Simulation summary

compound, symmetry, case, method, remark, result
6R-tantalum disulphide, "R3m, #160", "Mn replacing Ta (site 1 of 2), 1 in 8", GGA-PBEsol, -, density of states within about 0.4 eV of the Fermi energy 0.542 states/eV per atom; largest local magnetic moment (spin contribution) 3.502 μB
monoclinic Ga3AlN3As, "Cm, #8", "Cd replacing Al (site 1 of 2), 1 in 4", HSE, -, density of states within about 0.4 eV of the Fermi energy 0.043 states/eV per atom
rhombohedral ordered Sn0.25Ge0.75, "R3m, #160", "neutral antisite Ge on the Sn sublattice (site 1 of 2), 32-atom cell", HSE, -, density of states within about 0.4 eV of the Fermi energy 0.043 states/eV per atom
monoclinic ordered GaAs0.5Sb0.5, "P21, #4", "neutral Ga-site vacancy (next to 3 As, 2 Ga and 1 Sb), 32-atom cell", GGA-PBEsol, -, density of states within about 0.4 eV of the Fermi energy 0.391 states/eV per atom
A15 Mo3Ge, -, "Ni replacing Ge, 25% Ni", HSE12, -, density of states within about 0.4 eV of the Fermi energy 0.388 states/eV per atom
Sc2RuAgC, P4/mmm, "N substituting for C, 1 in 6", r2SCAN+rVV10, -, density of states within about 0.4 eV of the Fermi energy 0.466 states/eV per atom
monoclinic Ni6Ag2Co3CuSn4, "Cm, #8", -, r²SCAN, -, density of states within about 0.4 eV of the Fermi energy 0.649 states/eV per atom; spin polarisation of the electronic states near the Fermi level -26.06 %; largest local magnetic moment (spin contribution) 1.770 μB
tetragonal ordered VMn2Ge0.5Si0.5, "P4/mmm, #123", -, r²SCAN, doubtful, density of states within about 0.4 eV of the Fermi energy 0.468 states/eV per atom; spin polarisation of the electronic states near the Fermi level -93.45 %; largest local magnetic moment (spin contribution) 0.889 μB
trigonal HfCoAl, "P31m, #157", "Ga replacing Co (9-fold site), 1 in 9", r²SCAN, -, density of states within about 0.4 eV of the Fermi energy 0.584 states/eV per atom
orthorhombic Ag11CuSn3Sb, "Pmm2, #25", "neutral native Ag interstitial, 32-atom cell", BEEF-vdW, -, density of states within about 0.4 eV of the Fermi energy 0.255 states/eV per atom
La2Ir4NiGe3, P-4m2, "Au substituting for Ir (site 1 of 3), 1 in 12", GGA-PBEsol, -, density of states within about 0.4 eV of the Fermi energy 0.690 states/eV per atom
tetragonal ordered Sn0.0625Ge0.9375, "P-42m, #111", "In replacing Ge (site 1 of 6), 6.67% In", GFN1-xTB (tight binding), -, density of states within about 0.4 eV of the Fermi energy 0.183 states/eV per atom